Simulation summary

WC run on Ag₆Au₂Sb (010) surface (Immm), 13.0 Å thin film finished: electron work function = 4.05 eV
r2SCAN meta-GGA run on BaYCo4P4 (P4/mmm), (101) surface, 7.0 Å film finished: electron work function = 4.30 eV
r2SCAN meta-GGA run on MoNb₃CN₂ (010) surface (Immm), 10.9 Å thin film finished: electron work function = 3.45 eV
DFT (PBEsol) run on Cu₂Ni₃Co (11-20) surface (P3m1), 4.9 Å thin film finished: electron work function = 4.56 eV
r2SCAN+SOC run on GaCu₂PtSc₄ (10-10) surface (R-3m), 6.6 Å thin film finished: electron work function = 3.43 eV
DFT (PBEsol) run on PtNiAl2 (Fm-3m), (110) surface, 4.2 Å film finished: electron work function = 4.93 eV
r2SCAN+D3(BJ) run on Al₃Pd (100) surface (Pnma), 13.4 Å thin film finished: electron work function = 4.11 eV
DFT (PBEsol) run on lanthanum vanadite, (100) film, ~8 Å thick, outermost O replaced by S finished: electron work function = 5.12 eV
r2SCAN meta-GGA run on Ni₄MnGe, (100) film, ca. 11 Å thick, in the ordered crystal's own setting (remark: doubtful) finished: electron work function = 4.34 eV
MGGAC run on Ru₂CaAs₂ (100) surface (I4/mmm), 6.2 Å thin film finished: electron work function = 4.18 eV
r2SCAN meta-GGA run on Sn₂RuY, (001) film, roughly 11 angstroms thick, using the ordered phase's crystallographic axes, outermost tin atoms replaced by lead finished: electron work function = 3.90 eV
r2SCAN+rVV10 run on LaYAl2 (P4/mmm), (110) surface, 20.6 Å film finished: electron work function = 3.07 eV
DFT (PBEsol) run on SnHgCa (10-10) surface (P6₃mc), 4.2 Å thin film finished: electron work function = 3.72 eV
DFT (PBEsol) run on U₂PN₂ (10-11) surface (P-3m1), 11.6 Å thin film finished: electron work function = 2.24 eV
DFT-LDA run on HgCa, (110) film, ~10 Å thick, outermost Hg replaced by Cd finished: electron work function = 3.43 eV
DFT (PBEsol) run on SrZn2In (R3m), (11-20) surface, 4.4 Å film finished: electron work function = 3.69 eV